{"formula": "4H-SiC", "sg": "P63mc", "case": "Au on Si's site, 4H polytype, charge -1, spin 1, on the hexagonal site of Si, about Cs symmetry, nucleus: Si with 4 C at 1.81 to 1.90 Å, 3.06 Å from the atom with the most spin, mean of 3 alike", "xc": "PBEsol on HSE06 geometries", "remark": "the ground state is unsure; the isotropic part lacks core polarization", "²⁹Si a_iso [MHz]": -7.09, "anisotropic ²⁹Si hyperfine constant b (A∥ = a + 2b) [MHz]": -0.69}
{"formula": "diamond cubic Si", "sg": "Fd-3m", "case": "Pt on Si's site next to Se on Si's site, charge 0, spin 1, about C3v symmetry, nucleus: Si with 4 Si at 2.36 Å, 5.94 Å from the atom with the most spin, mean of 6 alike", "xc": "HSE06", "remark": "the ground state is unsure; sensitive to the k-mesh; rough, as it's sensitive to the k-mesh; the isotropic part lacks core polarization", "²⁹Si a_iso [MHz]": -18.8, "anisotropic ²⁹Si hyperfine constant b (A∥ = a + 2b) [MHz]": -2.18}
{"formula": "hafnon (HfSiO4)", "case": "vacancy–P defect pair (V_{Si}–P_{Si}), charge 0, spin 1/2, about C1 symmetry, nucleus: Si with 4 O at 1.62 to 1.63 Å, 2.9 Å from the atom with the most spin", "xc": "DD-PBE0 on HSE06 geometries", "remark": "the isotropic part lacks core polarization", "²⁹Si a_iso [MHz]": -0.18, "anisotropic ²⁹Si hyperfine constant b (A∥ = a + 2b) [MHz]": -0.51}